With harmonic transition-state theory on optB88-vdW//rev-vdW-DF2, we obtain for the reaction Ir(MeCp)(cod)* + O* → Ir(cod)* + cyclo[C(CH3)(O)CHCHCHCH]* on Ir(111) precovered with 7.4 O per nm² (1.61 nm² cell, cod: 1,5-cyclooctadiene) (remark: the same calculation in rev-vdW-DF2 missed its lab check on clean surfaces' barriers; includes a transfer of charge that depends on the cell, and is probably overstated; the barrier may be too high, as the path starts above the reactants' lowest state; the path may rise further; only an estimate, as no saddle converged; may be too fast, as any rise to the separated fragments isn't counted) a log10(kf/s⁻¹) at 200 °C, per site at unit coverages of -15.4, a log10(kf/s⁻¹) at 300 °C, per site at unit coverages of -10.4 and a log10(kf/s⁻¹) at 400 °C, per site at unit coverages of -6.9.
With DD-PBE0 on HSE06 geometries, we obtain for the Al_{Hf}–Al_{Hf} pair in baddeleyite-type HfO2 (charge -1, spin 1/2, about C1 symmetry, nucleus: Al with 4 O at 1.84 to 1.88 Å, part of the defect, 2.62 Å from the atom with the most spin) (remark: this charge is never the stable one) an e²qQ/h of ²⁷Al of 9.99 MHz and an integrated spin magnetization in the atom's Voronoi volume of -0.007 electrons.
Calculations on substitutionally Ge-doped MgZnO2 (Pmc21, 12.5% of Mg sites, 2.6×10²¹ cm⁻³) (ordered alloy, periodically repeated neutral dopants, lattice constants fixed at the undoped r2SCAN values, no SOC) with HSE06 on r2SCAN geometries (remark: not checked against measurements; the host is distorted throughout the cell; the valence band edge is ill-defined) yield a calculated mean energy of the second-lowest impurity band in the gap relative to the VBM of 1.76 eV, a calculated E_min − E_VBM of the second-lowest impurity band in the gap of 1.39 eV, a calculated E_top of the second-lowest in-gap impurity band − E_VBM of 1.85 eV, a filling fraction of the second-lowest in-gap impurity band of 100 %, a Ge site projection of the second-lowest in-gap defect band of 34 % and a share of the second-lowest impurity band in the gap residing on Ge's neighboring atoms of 51 %.
Calculations on a Gd_{Sn} center in alpha-SnO (P4/nmm) with DD-RSH-CAM + a hydrogenic model with r2SCAN's band mass (remark: an unsure finite-size correction; the host's gap may be too wide; this method missed its lab check; 4f levels left out) yield an ε(1+/0) − Ev of 0.55 eV.
Calculations on an O atom (bonded to 2 In and 2 Zn; 3.97 Å from the defect) at interstitial H (charge -1; as a hydroxyl; nearest metals Zn at 2.5 Å, Zn at 2.7 Å, Zn at 2.8 Å, Zn at 2.8 Å and Ga at 3.0 Å) in amorphous indium gallium zinc oxide with an atomic ratio of In:Ga:Zn = 1:1:4 with LAK on r2SCAN geometries (remark: such values missed their lab check; a learned potential made the glass; metals trap two of the electrons, and in HSE06 such forms are almost never as stable as charge +1; the sign means little, as η is near 1) yield a ¹⁷O C_Q of 3.13 MHz.
With HSE, we obtain for a Ta_{i} center in 4H-SiC (4H polytype, charge +2, spin 1/2, about Cs symmetry, nucleus: C with 4 Si at 1.77 to 1.90 Å, 4.09 Å from the atom with the most spin, mean of 2 alike) a carbon-13 contact hyperfine coupling of 10.7 MHz, a ¹³C anisotropic hyperfine parameter b (A∥ = a + 2b) of 1.37 MHz, an integrated spin magnetization in the atom's Voronoi volume of 0.010 electrons, a s-orbital spin population in the atom's PAW sphere of 0.002 electrons and a net p-electron spin within the atom's projector augmented-wave sphere of 0.006 electrons.
With r²SCAN, we obtain for Ga in the Σ5 (001) twist grain boundary of BCC Mo (substitutional at the most open Mo site, one solute per 0.99 nm²) (remark: this method missed its lab check) a solute binding energy relative to a substitutional site in bulk Mo, negative if bound of -0.24 eV.
With ωB97M-V/SMD//B3LYP-D4, we obtain for H3PO4-promoted aqueous hydrolysis of the Si–H bond in a Si(SiH3)2(OH)-H cluster representing silicon (3 additional explicit water molecules, 1 M etchant, associative mechanism) (remark: this method missed its lab check; the change with temperature is unreliable) an activation free energy at 80 °C (largest rise from the reactants or any earlier minimum) of 119.2 kJ mol⁻¹, a log10 k (Eyring, per bond, k in s⁻¹, 80 °C, 1 M etchant) of -4.8, an activation free energy at 160 °C (largest rise from the reactants or any earlier minimum) of 136.1 kJ mol⁻¹ and a log10 k (Eyring, per bond, k in s⁻¹, 160 °C, 1 M etchant) of -3.5.